compound & symmetry & functional & remark & formation energy referenced to the P4/mmm phases of V2MnRu3 and V2MnIr3 [meV/atom] \\
\hline
tetragonal IrRu2MnV2 & I4/mmm & HSE06 & not the ground state; doubtful: the cell and its end members may not have kept one structure & -25.40 \\